- Ti2CoCu in P4/mmm: r2SCAN+rVV10 (remark: doubtful) volume per atom 13.8 Å³ per atom
- C10H16N2O3S4 in C2/c: r2SCAN+D3(BJ) lattice constant a 25.02 Å, c-axis length 14.80 Å, mass density 1.582 g/cm^3, average nearest-neighbour interatomic distance 1.202 Å, lattice parameter β (conventional cell) 104.2 deg
- BaLa2Se3 in P-3m1: OFR2 (remark: doubtful: the cell isn't fully relaxed) volume per atom 29.6 Å³ per atom
- Ge4SiC5 in R3m, at 2 GPa: rev-vdW-DF2 volume per atom 12.4 Å³ per atom
- TiTa3 in Fm-3m: DFT (PBEsol) volume per atom 17.3 Å³ per atom
- Mg3SiO in Pm-3m: MACE-MPA-0 (machine-learned potential) E_f -1.03 eV atom⁻¹
- Pb2Hf2ZrO8 in C2/m, at 10 GPa: r2SCAN meta-GGA absorption edge at α = 10 μm⁻¹ 4.231 eV, reflectance (589 nm) 14.97 %, real part of the complex refractive index at 589 nm 2.262, absorption index k at 589 nm 0.000, real part of the complex refractive index at 193 nm 2.646, absorption index k at 193 nm 1.267
- VW3S4Te4 in P3m1: DFT-LDA net spin moment 0.04 μ_B/atom
- V2Zr2Se7Te in Pm: PET-OMat-S (machine-learned potential) (remark: doubtful: it includes the strain energy of another functional's geometry) E_f -0.92 eV atom⁻¹
- TiNbBi in P4/nmm: SCAN+rVV10 density of states within about 0.2 eV of the Fermi energy 0.486 states/eV per atom
- cubic perovskite strontium ferrate(IV), spins 120° spiral: DFT (PBEsol) maximum local spin moment 2.791 Bohr magnetons, relative energy ΔE (FM start = 0) 203.6 meV per Fe atom, density of states within about 0.4 eV of the Fermi energy 0.360 states/eV per atom [lab value: SrFeO3 (perovskite, Pm-3m): ordered moment 2.7 μB (for Fe, 77 K, helical spin structure)]
- CoNi4Ag3 in P4mm: r2SCAN meta-GGA (remark: doubtful: it includes the strain energy of another functional's geometry) E_f 0.23 eV atom⁻¹
- Pd2CuSn in P4/mmm: PET-OMat-S (machine-learned potential) volume per atom 15.8 Å³ per atom
- Na2Li4Ac2BiSb3 in Cm: DFT (PBEsol) (remark: doubtful) electron band mass 0.32 m_0
- Hf5Si2N3 in R-3m: r2SCAN meta-GGA volume per atom 14.1 Å³ per atom
- Sc8Cd3Ag in C2/m, +1.12% shear strain between [010] and [100]: mBEEF density of states within about 0.4 eV of the Fermi energy 1.299 states/eV per atom